DFT results

- monoclinic Ga2Al3 (space group C2/m), Ga-site In, substituted fraction x = 1/12: PBE+D4 (remark: doubtful: it includes the strain energy of another functional's geometry) ΔE_sub 0.56 eV
- tetragonal TaMoN (space group P4/nmm), N-site O, substituted fraction x = 1/8: r2SCAN ΔE_sub -0.85 eV
- monoclinic OsSbSe (space group P21/c), (001)-oriented surface, 8.8 Å slab: PBE (remark: doubtful: it includes the strain energy of another functional's geometry) E_surf 1.16 J m-2
- tetragonal In4AsP2Sb (space group I-42m): PBEsol D_calc 5.276 g/cm3, mean NN distance 2.611 Å, length of lattice vector a 6.089 Å, cell length c 12.19 Å, mean interatomic distance between phosphorus and its 4 nearest neighbouring atoms 2.582 Å, mean interatomic distance between arsenic and its 4 nearest neighbouring atoms 2.624 Å
- rhombohedral KPt2S3 (space group R-3m), S-site Se, substituted fraction x = 1/12: PET-OMat-S+D3(BJ) (machine-learned potential) ΔE_sub 0.33 eV
- Mo3CrN4 (space group P-3m1): PET-OMat-S (machine-learned potential) bulk modulus 317 GPa
- tetragonal LaRhGe3 (space group I4mm), (100)-oriented surface, 8.8 Å slab: MS2 (remark: doubtful: it includes the strain energy of another functional's geometry) E_surf 1.18 J m-2
- rhombohedral GaAl3O6 (space group R3), neutral O vacancy (site 1 of 2), 40-atom cell, μi = μi(pure element): MACE-MPA-0 (machine-learned potential) ΔEf 7.47 eV